| Crystal | Symmetry | Case | Method | Remark | Result | experiment |
|---|---|---|---|---|---|---|
| tetragonal ordered Sc0.25Ga0.25Al0.5N | P4mm | under uniaxial strain of -2% in the [100] direction | PBE | - | volume per atom 9.6 Å^3/atom | - |
| Na2YAuCl6 | Fm-3m | at 2 GPa | optB88-vdW | - | volume per atom 28.0 Å^3/atom | - |
| orthorhombic PbSn2In3La2 | Pmmm | - | PBE | - | electronic density of states at the Fermi level N(EF) 0.589 states/eV per atom | - |
| tetragonal Pb2MnBa | I4/mmm | - | PET-OMat-S (machine-learned potential) | not the ground state; without LO-TO splitting | maximum zone-center phonon frequency (no LO-TO splitting) 171 cm^-1 | - |
| rhombohedral Pt3MgCaO8 | R3m | - | SevenNet-0 (machine-learned potential) | - | wavenumber of the lowest-lying optical phonon at the Brillouin zone centre (negative if imaginary) 69.38 cm^-1 | - |
| tetragonal PtCoFe2 | P4mm | - | MACE-MPA-0 (machine-learned potential) | - | wavenumber of the lowest-lying optical phonon at the Brillouin zone centre (negative if imaginary) 44.20 cm^-1 | - |
| cubic Ti2LaKO6 | Fm-3m | - | PBE | - | volume per atom 12.2 Å^3/atom | - |
| PbZrO3 | Amm2 | -3% biaxial strain in the (100) plane | PBEsol | - | longest Pb bond length in the first coordination shell 2.651 Å; εzz (z normal to the (100) plane) 2.112 % | - |
| tetragonal ordered Cs0.5Rb0.5I | P4/mmm | - | PBE+D3(BJ) | - | computed band gap 3.52 eV | - |
| tetragonal ZrSiO4 | P-4m2 | - | PBE | doubtful: it includes the strain energy of another functional's geometry | formation energy from the elements -2.53 eV atom⁻¹ | ZrSiO4 (phase not stated): formation enthalpy -2036 kJ/mol (298 K) |
| trigonal Ni2Rb2Si2O7 | P-31m | - | PBE+U | - | formation energy from the elements -2.27 eV atom⁻¹ | - |
| hexagonal ordered NiSe0.5S0.5 | P-6m2 | uniaxial strain ∥ [1-100]: +3%, transverse dimensions constant | SevenNet-l3i5 (machine-learned potential) | - | E_strained − E_unstrained 5.541 meV/atom; uniaxial stress (+ tensile, − compressive) 3.853 GPa | - |